{"formula": "Sc3TiMnP5", "sg": "P6_3/mmc", "xc": "r2SCAN+rVV10", "remark": "the magnetic order is undecided", "largest atomic moment [μB]": 3.57, "magnetisation [T]": 0.00, "size of the spin polarisation at Fermi level [%]": 0.00, "lead of parallel spins over the best other order [meV per magnetic atom]": 0.0}
{"formula": "Gd2O3", "sg": "R-3c", "xc": "r2SCAN", "largest atomic moment [μB]": 6.85, "magnetisation [T]": 0.00, "lead of parallel spins over the best other order [meV per magnetic atom]": -5.2}
{"formula": "TmFePd6", "sg": "P4/mmm", "xc": "r2SCAN", "remark": "4f moments left out", "largest atomic moment [μB]": 3.62, "size of the spin polarisation at Fermi level [%]": 34, "lead of parallel spins over the best other order [meV per magnetic atom]": 64}
{"formula": "Ta4Fe3Co3Si2", "sg": "P-6m2", "xc": "r2SCAN", "largest atomic moment [μB]": 2.08, "magnetisation [T]": 0.42, "size of the spin polarisation at Fermi level [%]": 39, "lead of parallel spins over the best other order [meV per magnetic atom]": 11.3}
{"formula": "GaNbTe3", "sg": "C2", "xc": "r2SCAN+rVV10", "remark": "the magnetic order is undecided", "largest atomic moment [μB]": 0.56, "magnetisation [T]": 0.00, "size of the spin polarisation at Fermi level [%]": 0.00, "lead of parallel spins over the best other order [meV per magnetic atom]": -4}
{"formula": "Cs2KOsO6", "sg": "Fmm2", "xc": "HSE06", "largest atomic moment [μB]": 0.82, "magnetisation [T]": 0.06, "lead of parallel spins over the best other order [meV per magnetic atom]": 0.0}
{"formula": "V(AsO4)F", "sg": "Pnma", "xc": "r2SCAN+U+rVV10", "largest atomic moment [μB]": 0.81, "magnetisation [T]": 0.13, "lead of parallel spins over the best other order [meV per magnetic atom]": 1}
{"formula": "Fe2WO6", "sg": "Cc", "xc": "r2SCAN+U", "largest atomic moment [μB]": 3.92, "magnetisation [T]": 0.00, "lead of parallel spins over the best other order [meV per magnetic atom]": -211}
{"formula": "FeRu", "sg": "P63/mmc", "xc": "r2SCAN", "largest atomic moment [μB]": 2.90, "magnetisation [T]": 0.00, "size of the spin polarisation at Fermi level [%]": 0.00, "lead of parallel spins over the best other order [meV per magnetic atom]": -89}
{"formula": "Cs4Li2Cu4NiAlF24", "sg": "P2/m", "xc": "r2SCAN+U", "remark": "the magnetic order is undecided", "largest atomic moment [μB]": 1.21, "magnetisation [T]": 0.02, "lead of parallel spins over the best other order [meV per magnetic atom]": -57}
{"formula": "TmMnC", "sg": "P4_2/mmc", "xc": "r2SCAN", "remark": "4f moments left out", "largest atomic moment [μB]": 2.84, "magnetisation [T]": 0.00, "size of the spin polarisation at Fermi level [%]": 0.00, "lead of parallel spins over the best other order [meV per magnetic atom]": -152}
{"formula": "TiTaO4", "sg": "P-1", "xc": "r2SCAN+U", "remark": "the magnetic order is undecided", "largest atomic moment [μB]": 0.68, "magnetisation [T]": 0.15, "lead of parallel spins over the best other order [meV per magnetic atom]": 0.0}
{"formula": "Co3Ni3Cu", "sg": "P6/mmm", "xc": "r2SCAN", "largest atomic moment [μB]": 2.11, "magnetisation [T]": 1.13, "size of the spin polarisation at Fermi level [%]": 70, "lead of parallel spins over the best other order [meV per magnetic atom]": 29}
{"formula": "MnAl3Ge", "sg": "Pmm2", "xc": "r2SCAN", "largest atomic moment [μB]": 3.20, "magnetisation [T]": 0.00, "size of the spin polarisation at Fermi level [%]": 12, "lead of parallel spins over the best other order [meV per magnetic atom]": -10}
{"formula": "LiCa2Mn2Si5O14(OH)", "sg": "P-1", "xc": "r2SCAN+U", "largest atomic moment [μB]": 4.24, "magnetisation [T]": 0.00, "lead of parallel spins over the best other order [meV per magnetic atom]": -1}
{"formula": "ErMnRu2B4", "sg": "P-6m2", "xc": "r2SCAN", "remark": "4f moments left out", "largest atomic moment [μB]": 4.22, "magnetisation [T]": 0.00, "size of the spin polarisation at Fermi level [%]": 0.00, "lead of parallel spins over the best other order [meV per magnetic atom]": -17}